Calculated properties

| Formula | Symmetry | Functional | Result |
|---|---|---|---|
| intermetallic Mg6Pd2Bi | Immm, No. 71 | r²SCAN | electrons per atom (filled shells, Pd 4d) 9.7; band centre from the Fermi level (filled shells, Pd 4d) -3.40 eV; electrons per atom (filled shells, Bi 6s) 1.9; band centre from the Fermi level (filled shells, Bi 6s) -11.53 eV; electrons per atom (filled shells, Bi 6p) 4.6; band centre from the Fermi level (filled shells, Bi 6p) -3.29 eV |
| calcium platinum arsenide (Ca2Pt6As) | C2/m, No. 12 | r²SCAN | reflectance (450 nm) 52 %; reflectance (550 nm) 54 %; reflectance (633 nm) 61 %; reflectance (650 nm) 62 % |
| intermetallic LaYCu3 | Cmcm, No. 63 | r²SCAN | width of hyperbolic range 0.00 eV; mean interband ε2 from 800 to 2500 nm 52 |
| intermetallic Hf3CuAu2Zn3 | P-62m, No. 189 | r²SCAN | colour CIELAB (L*) 80; colour CIELAB (a*) 2; colour CIELAB (b*) 7; colour CIELAB (C*) 7 |
| intermetallic Ti3Rh2Sn3 | P-62m, No. 189 | r²SCAN | shear modulus 63.0 GPa; Young's modulus 163 GPa; Poisson ratio 0.30; density 8.22 g/cm³; hydrostatic bulk modulus 133 GPa; universal anisotropy index 0.03 |
| magnesium aluminum vanadium oxide (MgAl4VO8) | R3m, No. 160 | r2SCAN+U | energy of formation -3.12 eV per atom |
| intermetallic Pd2Ag5Au5 | C2/m, No. 12 | r²SCAN | field gradient Vzz (Pd) 1.63 ×10²¹ V/m²; field gradient's asymmetry (Pd) 0.28; quadrupole coupling size (Pd) 26.0 MHz; highest NQR line (Pd) 7.68 MHz |
| intermetallic Ca8PdPt2 | Cm, No. 8 | r²SCAN | states at Fermi level with spin-orbit coupling 0.44 per eV per atom |
| Pt9Zn2In | P4/mmm | r²SCAN | energy of formation -0.38 eV per atom |
| Sc4Pt5Al | P4/mmm | r²SCAN | field gradient Vzz (Al) -0.56 ×10²¹ V/m²; field gradient's asymmetry (Al) 0.00; quadrupole coupling size (Al) 1.97 MHz; highest NQR line (Al) 0.592 MHz |
| intermetallic Ir2CrGa | P4/mmm, No. 123 | r²SCAN | states at Fermi level with spin-orbit coupling 0.33 per eV per atom |
| intermetallic SrIn2 | P6_3/mmc, No. 194 | r²SCAN | volume 29.8 Å³ per atom |